{"compound": "reaction SiH(NH2)2(g) → SiH(NH2)(g) + NH2(g)", "method": "ωB97M-V//ωB97X-D3(BJ)", "remark": "not checked against measurements", "ΔE_diss(0 K) [eV]": 2.66}
{"compound": "reaction ZrCl2(OH)(g) → ZrCl2(g) + OH(g)", "method": "ωB97M-V//ωB97X-D3(BJ)", "remark": "not checked against measurements", "ΔE_diss(0 K) [eV]": 5.70}
{"compound": "reaction MoBr3(g) → MoBr2(g) + Br(g)", "method": "CCSD(T)//ωB97X-D3(BJ)", "remark": "not checked against measurements", "ΔE_diss(0 K) [eV]": 3.28}
{"compound": "the gas-phase dissociation MoCpMe(CO) → MoMe(CO) + Cp", "method": "ωB97M-V//ωB97X-D3(BJ)", "remark": "not checked against measurements; a ground state's spin is unsure", "ΔE_diss(0 K) [eV]": 3.89}
{"compound": "the gas-phase dissociation AlMe2(NMe2) → AlMe2 + NMe2", "method": "B2GP-PLYP-D3(BJ)//ωB97X-D3(BJ)", "remark": "not checked against measurements", "ΔE_diss(0 K) [eV]": 4.07}
{"compound": "gas-phase dissociation B(allyl)Me2 → BMe2 + allyl", "method": "r²SCAN-D4//ωB97X-D3(BJ)", "remark": "not checked against measurements", "ΔE_diss(0 K) [eV]": 3.32}
{"compound": "reaction BiF2(g) → BiF(g) + F(g)", "method": "B2GP-PLYP-D3(BJ)//ωB97X-D3(BJ)", "remark": "not checked against measurements", "ΔE_diss(0 K) [eV]": 3.78}
{"compound": "reaction AlHF(g) → AlH(g) + F(g)", "method": "CCSD(T)//ωB97X-D3(BJ)", "remark": "not checked against measurements", "ΔE_diss(0 K) [eV]": 5.27}